First-principles data

- NaAgZn₂F₆ (No. 123): PET-MAD-S 1.6 (machine-learned potential) frequency of the lowest Γ-point optical mode (negative values denote imaginary frequencies) -86.71 1/cm
- LaAuZnBi₂ (No. 156): PET-OMat-S (machine-learned potential) V/N 30.7 A^3/atom
- Ni₃Ag₅ (No. 65), spins alternating (100) planes: MS-PBEl DOS within ~0.4 eV of E_F 0.590 states/eV per atom, maximum local spin moment 0.734 μ_B
- tritin tetroxide (Sn₃O₄) (No. 14), -1.5% uniaxial strain along [001]: r²SCAN+rVV10 lattice constant a 8.156 angstrom, b 4.896 angstrom, c-axis lattice parameter 5.676 angstrom, calculated density 6.184 g/cm3, nearest-neighbor distance averaged over all atoms 2.066 angstrom, shortest center-to-vertex distance in the O coordination polyhedron 2.060 angstrom